Computed values

r²SCAN+rVV10 run on amorphous SiO2 with 4.1 OH per nm², band of the Si-O stretch of OH bonded to Si (mixed with the motion of the slab's own bonds; 4 modes per cell) at the reacting site after the step O-H* + SiMe3(NEt2) → O-SiMe2(NEt2)* + CH4, 1.5 nm² cell (remark: not checked against measurements; one small patch, and a learned potential made the glass; the product may have lower forms) finished: infrared band strength per cell for out-of-plane polarisation = 160 km/mol
r²SCAN+rVV10 run on Si(100)-(2×1), with one OH and one H on each dimer, and every OH on the same side of the row, band of the symmetric C-H stretch of CH3 bonded to C (3 modes per cell) at the reacting site after the step O-H* + Hf(NEtMe)4 → O-Hf(NEtMe)3* + HNEtMe, 1.2 nm² cell (remark: not checked against measurements; the product may have lower forms) finished: infrared band strength per cell for out-of-plane polarisation = 13 km/mol
DFT (PBEsol) run on bare Rh(111), band of the antisymmetric N-C stretch of CH3 bonded to N (mixed with the rock of CH3 bonded to N; the lower in wavenumber of 2 such; one mode per cell) at the reacting site before the step NMe2* + H* → HNMe2 (earlier: HNMe2 dissociates at a bond to H), 1.0 nm² cell (remark: not checked against measurements) finished: infrared band strength per cell for out-of-plane polarisation = 0.0 km/mol
rev-vdW-DF2 run on NH2/NH-terminated β-Si3N4(0001) (6.0 NH2 nm⁻², 6.0 NH nm⁻²), band of the C-H stretch of CH3 bonded to N (one mode per cell) at the reacting site before the step N-Hf(NH2)(NEtMe)2* + NH3 → N-Hf(NH2)2(NEtMe)* + HNEtMe (earlier: Hf(NEtMe)4 binds at N-H and loses NEtMe as HNEtMe, then NH3 replaces the grafted group's NEtMe with NH2, releasing HNEtMe), cell covering 1.5 square nanometres (remark: not checked against measurements) finished: infrared band strength per cell for out-of-plane polarisation = 1.9 km/mol